crystal & space group & case & method & avg. NN distance r$_{NN}$ [Å] & shortest bond length from Hg to its first coordination sphere [Å] & d$_{max}$ from Hg to its first coordination shell [Å] \\
\hline
Ba$_{2}$Pd$_{7}$Hg$_{3}$O$_{14}$ & C2/m & +2.4% uniaxial deformation along [001], cell otherwise fixed & PBE & 2.106 & 2.067 & 2.446 \\